Simulation summary

According to HSE06, the (100) surface of Cd3SnSe4 (I-42m) (15.6 Å film) has an E_vac − E_CBM of 4.81 eV.
At the TM level, a sheet of Hf3Se4Te2 (C2/m) (2 layers) shows an E_vac − E_CBM of 4.89 eV.
According to r²SCAN+D4, a sheet of Bi2S2Se (R-3m, #166) (2-layer) has an E_vac − E_CBM of 5.21 eV.
According to HSE06, the CsTlO2 (11-20) surface (R-3m, #166) (film thickness 3.5 Å) has an E_vac − E_CBM of 1.88 eV.
According to HSE06, a (101) slab of paratellurite (tellurium(IV) oxide) (film thickness 8.1 Å) has an E_vac − E_CBM of 3.34 eV.
According to r²SCAN, a (010) film of BeZnSe2 (about 8 Å thick ({110} on the underlying cubic axes), with Te for the outermost Se) has an E_vac − E_CBM of 3.12 eV.
According to mTASK, the trigonal Na3InCl6 (0001) surface (film thickness 18.5 Å) has an E_vac − E_CBM of 3.46 eV.
According to HSE06, a (010) slab of Ag2Se (silver(I) selenide) (Pnma, #62) (film thickness 9.6 Å) has an E_vac − E_CBM of 4.31 eV.
At the LDA level, the wurtzite boron monophosphide (10-10) surface (film thickness 11.0 Å) shows an E_vac − E_CBM of 4.71 eV.
According to HISS, the BaYCuSe3 (010) surface (P21/m, #11) (film thickness 6.1 Å) has an E_vac − E_CBM of 2.95 eV.
At the TM level, a (010) slab of CaO2 (calcium dioxide) (C2/c, #15) (film thickness 5.3 Å) (remark: doubtful: the result may have an error that comes from the set-up or the analysis) shows an E_vac − E_CBM of 1.99 eV.
At the HSE06+D3 level, a sheet of YFBr2 (Immm, #71) (3-layer) shows an E_vac − E_CBM of 3.35 eV.